With r2SCAN+rVV10, we obtain for a vertical MoS2/Cu2WS4 heterostructure of monolayers an E_b of 14.59 meV/Å^2, a vertical distance between the layers of 3.253 angstrom and an interfacial dipole of 0.032 eV.
With r2SCAN+rVV10, we obtain for P4/nmm LaOBr(001) on P-6m2 WC(10-10) (remark: an idealized interface; this method failed its lab check) a clamped-ion inverse interface capacitance of 6.8 m²/F and an additional equivalent oxide thickness (EOT) with clamped ions of 2.4 angstrom.
With r2SCAN with HSE06 band edges, we obtain for the Ga2AsP(110)–NbO interface (remark: this method failed its lab check) an electron barrier height of 0.97 eV and a hole barrier height of 0.84 eV.
With r2SCAN+rVV10 with HSE06 band edges, we obtain for β-YF3-structured YF3(010) with a RuAl(110) overlayer an electron barrier height of 3.64 eV.
With r2SCAN+rVV10, we obtain for ZrO2-terminated cubic perovskite-structured BaZrO3(001) with an Al3Sc(111) overlayer an interface distance d_int of 2.24 angstrom.
Calculations on Si3N4(0001) (β-silicon nitride type) with an Ir(111) overlayer with r2SCAN+rVV10 (remark: this method failed its lab check) yield a work of interfacial separation per unit area of 1.99 J/m^2, a work of adhesion (capped at twice the metal surface energy) of 1.99 J/m^2 and a wetting angle of 108 degrees.
With r2SCAN+rVV10, we obtain for P-6m2 TaN(10-10) on P3121 Te(10-10) (remark: this method failed a lab check: work of separation) an interface separation energy of 0.47 J/m^2.
With r2SCAN+rVV10, we obtain for the Ni3B(010)/Sb2Te3(0001) interface a shortest distance across the interface of 2.45 angstrom and an interfacial dipole of 0.53 eV.
With r2SCAN, we obtain for the Si(001)–RhSi interface, with Hf segregation an interfacial energy per unit area (γ_int) of 0.97 J/m^2.
Calculations on Lu on Ge(001) with r2SCAN with HSE06 band edges yield an electron barrier height of 0.03 eV and a hole barrier height of 0.62 eV.
Calculations on CoSi2(001)/Si0.5Ge0.5(001) interface with Se substituted for Ge or Si (1.62×10¹⁴ per cm²) with r2SCAN (remark: a lone dopant may differ; an idealized interface; this method failed its lab check) yield a change in the conduction-band Schottky barrier with dopant segregation (doped − undoped) of 0.08 eV.
Calculations on the CaF2(111)/LiF(100) interface with r2SCAN+rVV10 yield an interface separation energy of 0.35 J/m^2, a shortest distance across the interface of 1.95 angstrom and an interfacial dipole of 0.17 eV.
With r2SCAN+rVV10, we obtain for the Ta2AlC(0001)/Ti2GaC(0001) interface an interface separation energy of 5.61 J/m^2, a shortest distance across the interface of 2.95 angstrom and a contact potential of 0.32 eV.
With HSE06+SOC, we obtain for the Ga0.0625Al0.9375N/Ga0.375Al0.625N heterojunction, coherently strained to (0001)-oriented GaN (remark: this method failed a lab check: barrier for holes) a valence band discontinuity ΔE_v (positive if higher in Ga0.0625Al0.9375N) of -0.141 eV.
With r2SCAN+rVV10, we obtain for C(0001) (graphite type) with a CuZn(110) overlayer an interface distance d_int of 3.56 angstrom.
Calculations on the Ag2SiS3(001)/MgO(100) interface with r2SCAN+rVV10 yield an interface separation energy of 0.47 J/m^2, a shortest distance across the interface of 2.41 angstrom and an interfacial dipole of 0.55 eV.